First-principles data

[rev-vdW-DF2] P in place of one Rh atom 4.0 Å below the Rh(110) surface (remark: this method missed its lab check on pure metals): E_form(P_Rh) with respect to PH3(g) − 3/2 H2(g) and solid Rh = -0.60 eV, E_seg (vs. equivalent site 5.2 Å deep, negative when this site is preferred) = -0.02 eV
[RPBE on rescaled rev-vdW-DF2 geometries] Sn in place of one Si atom in the top plane of the Si-terminated NbSi2(10-12) surface (remark: the same calculation in rev-vdW-DF2 missed its lab check on pure metals): substitutional defect formation energy with chemical potentials from solid α-Sn and solid Si = -0.02 eV, E_seg (vs. equivalent site 4.1 Å deep, negative when this site is preferred) = -1.64 eV
[rev-vdW-DF2] Ru(10-11) with one Ru atom 4.4 Å below the surface replaced by Ge (remark: this method missed its lab check on pure metals): Ge_Ru defect formation energy with chemical potentials from solid Ge and solid Ru = 0.28 eV
[r2SCAN+rVV10 on rescaled rev-vdW-DF2 geometries] one bromine atom incorporated substitutionally on the silicon sublattice of tetragonal MoSi2 at 4.5 Å below the Mo/Si-terminated (110) surface (remark: the same calculation in rev-vdW-DF2 missed its lab check on pure metals): E_f(Br_Si) vs. HBr(g) − 0.5 H2(g) and solid Si = 4.45 eV
[rev-vdW-DF2] Ni in place of one Ti atom 4.0 Å below the Al-terminated Al3Ti(110) surface (remark: this method missed its lab check on pure metals): E_f(Ni_Ti) referenced to solid Ti and FM bulk Ni = 0.84 eV
[BEEF-vdW on rescaled rev-vdW-DF2 geometries] P substituting for one Si atom at a depth of 0.4 Å in Si-terminated TaSi2(10-12) (remark: the same calculation in rev-vdW-DF2 missed its lab check on pure metals): E_form(P_Si) with respect to PH3(g) − 3/2 H2(g) and solid Si = -0.98 eV, E_seg (vs. equivalent site 4.2 Å deep, negative when this site is preferred) = -0.77 eV
[BEEF-vdW on rescaled rev-vdW-DF2 geometries] single S-for-Si substitution 0.6 Å under the mixed Co–Si termination of CoSi(100), S relaxes off the site (remark: the same calculation in rev-vdW-DF2 missed its lab check on pure metals; the clean slab may be magnetic): formation energy of substitutional S on the Si site relative to H2S(g) − H2(g) and Si(s) = 0.54 eV
[r2SCAN+rVV10 on rescaled rev-vdW-DF2 geometries] substitutional Pt at the Ni site 0.5 Å below the Ni/Si-terminated NiSi(111) surface, axes b < a < c (remark: the same calculation in rev-vdW-DF2 missed its lab check on pure metals): formation energy of substitutional Pt on the Ni site, referenced to solid Pt and ferromagnetic solid Ni = -0.61 eV, E_seg (vs. equivalent site 4.0 Å deep, negative when this site is preferred) = -0.36 eV
[BEEF-vdW on rescaled rev-vdW-DF2 geometries] substitutional F atom in the top layer of Cu(111), F relaxes off the site (remark: the same calculation in rev-vdW-DF2 missed its lab check on pure metals): E_f(F_Cu) vs. HF(g) − 0.5 H2(g) and solid Cu = 0.18 eV, E_seg (vs. equivalent site 4.1 Å deep, negative when this site is preferred) = -1.47 eV
[r²SCAN] Cu substituting for Ti in amorphous Ti38B25N37, mean over sites (remark: not checked against measurements; a learned potential made the glass): ΔE_sub, reference: bulk Cu, bulk Ti = 3.05 eV
[r2SCAN+rVV10 on rescaled rev-vdW-DF2 geometries] H in place of one Al atom 2.1 Å below the Al/Ni-terminated NiAl(110) surface, H sits at the side of the vacancy, whose formation is included (remark: the same calculation in rev-vdW-DF2 missed its lab check on pure metals): substitution energy (H taken from gaseous ½ H2, Al returned to solid Al) = 2.70 eV, E_seg (vs. equivalent site 4.2 Å deep, negative when this site is preferred) = -0.10 eV
[RPBE on rescaled rev-vdW-DF2 geometries] Ta(110) with one Ta atom 2.2 Å below the surface replaced by Ag (remark: the same calculation in rev-vdW-DF2 missed its lab check on pure metals): Ag_Ta defect formation energy with chemical potentials from solid Ag and solid Ta = 1.32 eV, E_seg (vs. equivalent site 4.6 Å deep, negative when this site is preferred) = 0.54 eV